Calculated properties

We ran HISS on interstitial O near the interface of amorphous HfO2 on monolayer MoS2 (0.1 Å into the monolayer MoS2 from interface 2, bonded to 3 Hf at charge +2, bonded to 3 Hf at charge -2) (remark: one site in one model; includes a wider rearrangement of the stack; the defect moves or rebonds away from this site; the same calculation in HSE06 missed its lab check) and found that its CTL (+2/0) referenced to the VBM of single-layer MoS$_{2}$ is 0.72 eV.
When an O dangling bond (backed by one Si) near the interface of amorphous SiO2 on monolayer MoS2 (0.5 Å into the amorphous SiO2 from interface 1) is calculated with HSE06+D3(BJ) (remark: one site in one model; a metastable level; includes a wider rearrangement of the stack; this method missed its lab check), the CTL (+1/0) referenced to the VBM of single-layer MoS$_{2}$ is 1.25 eV and the CTL (0/-1) referenced to the VBM of single-layer MoS$_{2}$ is 0.89 eV.